{"formula": "the gas-phase ligand exchange Ta(CH3)3Cl2 + GeH4 → TaH(CH3)3Cl + GeH3Cl", "xc": "transition-state theory with Eckart tunneling on CCSD(T)//ωB97X-D3(BJ)", "remark": "not checked against measurements; its basis overbinds saddles with such heavy atoms, so the barrier is probably too low", "log10 k_HPL at 100 °C (k in cm³/molecule/s)": -32.4, "log10 k_HPL at 200 °C (k in cm³/molecule/s)": -28.3, "log10 k_HPL at 300 °C (k in cm³/molecule/s)": -25.7, "log10 k_HPL at 400 °C (k in cm³/molecule/s)": -23.8}
{"formula": "lone Ag adatom at a step of Rh(100) whose edge runs along a close-packed row", "xc": "RPBE", "remark": "the same calculation in r2SCAN+rVV10 missed its lab check on metal adatoms", "ΔE_ads at the bottom of the step, from the free atom (negative for exothermic adsorption) [eV]": -2.430}
{"formula": "the reaction SiH2I2* → SiH2I* + I* on Mo(110)", "xc": "harmonic transition-state theory on RPBE//rev-vdW-DF2", "remark": "it probably has a faster way to split; no saddle, as the path falls straight to the products; a reactant or product has no intact minimum; further bonds break past the saddle", "lg(k_rev/s⁻¹) at 300 °C, site-normalised, unit coverages": -13.5}
{"formula": "InP (F-43m) at a substitutional Sb doping level of 3.1×10²⁰ cm⁻³ (P-site dopant fraction x = 1.56%)", "case": "periodic dopant array, charge state q = 0, cell fixed to the undoped r2SCAN+rVV10 lattice, no SOC", "xc": "LAK on r2SCAN geometries", "remark": "the same calculation in HSE06 missed its lab check", "theoretical dopant-induced band-gap change ΔEg between host-derived band edges [eV]": -0.034}
{"formula": "hexagonal Hf", "sg": "P6_3/mmc", "case": "Cr solute atom at an Hf lattice site near the I2 SF on (0001)", "xc": "r2SCAN meta-GGA", "nearest-neighbour distance of Cr at the site closest to the fault plane [Å]": 3.124, "distance between Cr and its closest neighboring atom, far from the fault [Å]": 3.088, "relaxation volume far from the fault [Å3]": -5.9}
{"formula": "cubic ordered Ga0.25Al0.75P", "sg": "P-43m", "case": "Na incorporated on the Al sublattice, alloy with an ordered atomic arrangement", "xc": "r2SCAN with HSE06 band edges", "remark": "may be too deep; a charge may not be stable", "(+/0) donor level above the valence band [eV]": 0.48, "(+/0) donor level below the conduction band [eV]": 1.83}
{"formula": "reaction Al(CH3CH(CH2)CH3)(MeCp)* → Al(MeCp)* + CH3CH(CH2)CH3* on Al-terminated D023-ZrAl3(110)", "xc": "r2SCAN+rVV10//rev-vdW-DF2", "remark": "this method puts whole depositions too far uphill", "reaction energy for separately adsorbed reactants and products [eV]": -0.20}
{"formula": "amorphous In-Ga-O with In:Ga = 1:5", "case": "O atom (neighbours Ga at 1.81 Å (which has 4 O), Ga at 1.89 Å (5 O), Ga at 2.00 Å (4 O); 2.4 Å from the defect) at an O vacancy with one H 4.1 Å away (charge +1; as H on metal; the missing O was bonded to 3 Ga; the metals nearest to the vacant site are Ga at 2.2 Å, Ga at 2.6 Å, Ga at 2.9 Å, Ga at 3.1 Å and Ga at 3.1 Å)", "xc": "r2SCAN ΔSCF", "remark": "not checked against measurements; a learned potential made the glass; without the cell's charged background, about 0.2 eV higher per unit of positive charge", "O 1s core-level shift (CLS) from the mean O binding energy in the pristine film [eV]": -0.23}